Compound; Symmetry; Case; Method; Remark; DOS near EF (about ±0.2 eV) [states/eV per atom]
Mo1 Ti1; #65; (100)-oriented surface, d_slab = 7.9 Å; DFT-PBE; -; 1.288
Au2 Ga2 In1; -; (0001)-oriented slab, thickness t ≈ 13 Å (ordered-cell indices), Sn substitution at the outermost Ga sites; DFT (LDA); -; 0.554
Nb2CN; Pmmn; (010) surface, 4.4 Å film; DFT-PBEsol; doubtful; 0.680
Ni1 Ru1 Si2; #123; (110)-oriented surface, d_slab = 6.2 Å; DFT-PBEsol; -; 0.507